HfB2 [P6/mmm], diffusion of interstitial tantalum / r2SCAN / net Bader charge of the Ta atom in the transition state 0.34 e / magnetic moment of Ta at the transition state 0 μ_B / relaxation volume at the saddle point 31.8 Å3 / d_min(Ta-B) at the TS 2.11 Å / d_min(Ta-Hf) at the TS 2.58 Å
Os [P6_3/mmc], Ta substituting for Os at the I2 intrinsic stacking fault on (0001) / r2SCAN / Bader charge on Ta at the site closest to the fault plane 1.53 e / distance between tantalum and its closest atom, for Ta on the site nearest the fault plane 2.724 Å / Bader charge of Ta far from the fault 1.54 e / shortest bond length of Ta in the bulk-like region away from the fault 2.704 Å / defect relaxation volume away from the fault, in the bulk-like region 3.4 Å3
clean (0001) surface of β-Si3N4, Ta atom (in C10H29N5Ta; bonded to 5 N, and to N of the surface) of reacted Ta(NMe2)5 (split into C8H23N4Ta (on N and Si), H (on N) and C2H6N (on Si)), at a coverage of 0.67/nm² / r2SCAN on r2SCAN+rVV10 geometries (remark: the surface is metastable, as it has a lower form; other products may be lower) / Ta Bader charge (ground state) 2.52 e / final-state Bader charge of Ta, including the core-hole charge 2.18 e / increase in the adsorbate's Bader electron population with the core hole (an overestimate of the charge transfer) 0.35
bare Ta(110) slab, surface Ta atom (bonded to 10 Ta, and to 2 Cl and Ta of the adsorbate; level with the adsorbate-free surface's top heavy atom) beside reacted TaCl5 (split into Cl3Ta (on Ta) and 2 × Cl (on Ta)), at a coverage of 0.81/nm² / r2SCAN on r2SCAN+rVV10 geometries (remark: other products may be lower) / Ta Bader charge (ground state) 0.21 e / final-state Bader charge of Ta, including the core-hole charge -0.50 e
clean cubic TaN(100) in a distorted geometry, surface Ta atom (bonded to H and 5 N; 0.5 Å below the adsorbate-free surface's top heavy atom) beside reacted HI (split into I (on Ta) and H (on Ta)), at a coverage of 0.65/nm² / r2SCAN on r2SCAN+rVV10 geometries (remark: the thin slab distorts; the surface is metastable, as it has a lower form; other products may be lower) / Ta Bader charge (ground state) 2.02 e / final-state Bader charge of Ta, including the core-hole charge 1.48 e
hydroxylated monoclinic ZrO2(-111), with 4.5 bridging OH per nm², Ta atom (in C10H31N5Ta; bonded to 5 N, and to O of the surface) of reacted Ta(NMe2)5 (turned into C10H31N5Ta (with H from the slab, on O)), coverage 0.75 per nm² / r2SCAN on r2SCAN+rVV10 geometries (remark: other products may be lower) / Ta Bader charge (ground state) 2.66 e / final-state Bader charge of Ta, including the core-hole charge 2.37 e / increase in the adsorbate's Bader electron population with the core hole (an overestimate of the charge transfer) 0.15
RhSi [Pnma], Ta migration by the vacancy mechanism, on Rh's site, paired with a vacancy of Rh, axes b < a < c / r2SCAN / net Bader charge of the Ta atom in the transition state 1.22 e / magnetic moment of Ta at the transition state 0 μ_B / relaxation volume at the saddle point 6.2 Å3 / d_min(Ta-Si) at the TS 2.52 Å / d_min(Ta-Rh) at the TS 2.66 Å
amorphous Ta2O5 with 4.7 OH per nm², Ta atom (in C6H19N3OTa; bonded to 3 N and O, and to 2 O of the surface) of the adsorbed product of the step O-Ta(NMe2)4* + H2O → O-Ta(NMe2)3(OH)* + HNMe2 (earlier: Ta(NMe2)5 binds at O-H and loses NMe2 as HNMe2), coverage 0.79 per nm² / r2SCAN on r2SCAN+rVV10 geometries (remark: one small patch, and a learned potential made the glass; the surface is metastable, as it has a lower form; the product may have lower forms) / Ta Bader charge (ground state) 2.69 e / final-state Bader charge of Ta, including the core-hole charge 2.44 e / increase in the adsorbate's Bader electron population with the core hole (an overestimate of the charge transfer) 0.24
adsorbate-free In2O3(111) in the bixbyite structure, Ta atom (in Cl4Ta; bonded to 4 Cl, and to 2 O of the surface) of reacted TaCl5 (split into Cl4Ta (on In and O) and Cl (on In)), at a coverage of 0.56/nm² / r2SCAN on r2SCAN+rVV10 geometries (remark: other products may be lower) / Ta Bader charge (ground state) 2.62 e / final-state Bader charge of Ta, including the core-hole charge 2.41 e / increase in the adsorbate's Bader electron population with the core hole (an overestimate of the charge transfer) 0.58